DFT results

[GGA-PBEsol] NiPbBi2 [Pnma], (102) surface, no spin: surface energy per unit area = 0.30 J/m^2
[r²SCAN] Ba₂SrIn₂O₆ [C2/c], (010) slab: surface energy per unit area = 0.82 J/m^2